DFT results

Pd2Mg4Ba (#136)
functional: DFT (r2SCAN)
width of the energy range where the principal components of Re ε differ in sign: 0.00 eV
avg. Im ε_inter for λ from 800 to 2500 nm: 35

Zn11RhLa (#12)
functional: DFT (r2SCAN)
width of the energy range where the principal components of Re ε differ in sign: 0.00 eV
avg. Im ε_inter for λ from 800 to 2500 nm: 58

RhSrSb2 (#63)
functional: r2SCAN+rVV10
width of the energy range where the principal components of Re ε differ in sign: 0.00 eV
avg. Im ε_inter for λ from 800 to 2500 nm: 27

InZn5Mg6 (#10)
functional: DFT (r2SCAN)
width of the energy range where the principal components of Re ε differ in sign: 0.00 eV
avg. Im ε_inter for λ from 800 to 2500 nm: 52